compound, space group, theory, remark, net magnetic moment [μB/atom]
Ti3MoRe, R3m, r²SCAN, -, 0.10
CuC4N3, Pmn21, r²SCAN+D4, -, 0.00
Hf3Ta3CoTe2, P-62m, r²SCAN+rVV10, -, 0.00
TiGa2, I4_1/amd, r²SCAN+rVV10, -, 0.00
PdTe, R3m, r²SCAN+rVV10, -, 0.00
BaNbO2N, Pmc2_1, r²SCAN+rVV10, -, 0.00
Nb2Pt3Se8, Pbam, HSE, -, 0.00
TeCl2, C2, r²SCAN+rVV10, -, 0.00
NbBr2F2, I4/mmm, rev-vdW-DF2, -, 0.00
Zr6WSb2, P-62m, GGA-PBEsol, -, 0.00
HgCd2Br6, C222, r²SCAN+rVV10, -, 0.00
NaPt2Bi3, R3m, r²SCAN, -, 0.00
Eu2SnCl6, P-62m, r²SCAN+rVV10, the magnetic order is undecided, 1.56
W2O2Cl3F, Cm, r²SCAN+rVV10, -, 0.00
Ga2ZrS4, P3m1, r²SCAN+rVV10, -, 0.00
Ag2HgI2Br2, C2, r²SCAN, -, 0.00
Li6BeSi2, P3m1, r²SCAN, -, 0.00
ZrCr2H4, I4_1/a, r²SCAN, -, 0.00
PdPtCuBe, P4/nmm, r²SCAN, -, 0.00
LiNi2Sn3, P-6m2, GGA-PBEsol, -, 0.00
ZnBeGe2N4, Pc, r²SCAN+rVV10, -, 0.00
Na2HfSb2, P-3m1, r²SCAN, -, 0.00
MgGa, Pmma, r²SCAN, -, 0.00
CsRbSeO4, C2/m, r²SCAN, -, 0.00
Rb2NaLu3F12, P2_1/m, r²SCAN, -, 0.00
half-Heusler ZrRhSb, -, r²SCAN+rVV10, -, 0.00
Cs2CdH4, I4/mmm, r²SCAN+rVV10, -, 0.00
GaAlGeO5, Cc, r²SCAN, -, 0.00
ScHf4Ti2C, P-3m1, r²SCAN, -, 0.00
SrC4O4, C2/c, r²SCAN, -, 0.00
Y3ZrH12, Imm2, r²SCAN, -, 0.00
PdScO2, P6_3/mmc, r²SCAN+rVV10, -, 0.00